First-principles data

a-HfO2 surface covered with fluorine at 6.7 atoms/nm², reaction [C4H9S]* + MoCl5 → Cl* + [C4H9S]MoCl4 at a full inhibitor layer of butanethiol (bound by BuSH + F* → C4H9S* + HF; 4.2 per nm²), less one molecule per cell,, 1.19 nm² periodic slab, gas held at 10 Pa / transition-state theory on r²SCAN+rVV10 (remark: not checked against measurements; from a constrained structure, not a true saddle; one patch of a glass that a learned potential made; the slab has a lower form; the top may be a constrained point on the way into the layer; with estimated vibrations) / Arrhenius activation energy of the reaction from the adsorbed state (400 °C): 0.67 eV / log10 of the prefactor of the reaction from the adsorbed state in s⁻¹ (400 °C): 13.2 / log10 of the rate constant of the reaction from the adsorbed state in s⁻¹ (400 °C): 8.2 / log10 of the reverse rate constant in s⁻¹ (400 °C): 7.1 / log10 of the reaction probability per collision (400 °C): -2.9
methylated amorphous SiO2 (a model of SiOCH), with 2.8 Si-CH3 and 1.4 OH per nm², carrying the product of Mo(CO)6 → Mo(CO)5* + CO, reaction Mo(CO)5* + H2 → Mo(CO)5(H2) (which leaves the surface), 1.45 nm² cell, gas at 10 Pa / transition-state theory on ωB97M-V//r²SCAN+rVV10 (remark: not checked against measurements; one patch of a glass that a learned potential made; the slab may have a lower form) / Arrhenius activation energy of the reaction from the adsorbed state (250 °C): 0.49 eV / log10 of the rate constant of the reaction from the adsorbed state in s⁻¹ (250 °C): 7.1 / log10 of the reverse rate constant in s⁻¹ (250 °C): 8.9 / log10 of the reaction probability per collision (250 °C): -5.3